{"formula": "NaHgBr3 (sodium mercury bromide)", "sg": "P-1", "xc": "r²SCAN+rVV10", "Na-site Vzz [×10²¹ V/m²]": 0.39, "EFG asymmetry (Na)": 0.32, "magnitude of the Na quadrupole coupling constant [MHz]": 0.975, "max. NQR freq. (Na) [MHz]": 0.496}